r2SCAN+D3(BJ) run on Ta2WVS8 in P3m1, point defect Vac_S^0 (site 5 of 8), 36-atom cell (remark: doubtful: the cells may be in different spin or electronic states, so their differences needn't come from the stated change) finished: N(E) within ~0.4 eV of EF = 0.471 states/eV per atom, spin polarisation in the vicinity of the Fermi level = 8.32 %, cell spin magnetic moment = 3.068 μB